{"compound": "VTiCrN3", "space_group": "P-3m1", "method": "PBEsol", "density [g/cm³]": 6.084, "mean distance to the nearest neighbour [Å]": 2.054, "lattice constant a [Å]": 2.944, "lattice constant c [Å]": 14.03, "mean distance from the V site to its 6 nearest neighbours [Å]": 2.058}